r2SCAN+rVV10 gives N1 O5 Ta1 (space group I4/m, tetragonal) a theoretical E_gap of 3.72 eV.